Computed values

crystal	space group	case	theory	substitution energy E_sub [eV]
Rh3Si2	P-3m1	Pt substituting for Rh (12-fold site), 1 in 18	PET-OMat-S (machine-learned potential)	0.30